* PuScK₂Te₄ (P2/m, monoclinic): r2SCAN+rVV10 nearest-neighbour Sc–Te distance 2.97 Å, nearest-neighbour Pu–Te distance 3.12 Å, nearest-neighbour K–Te distance 3.42 Å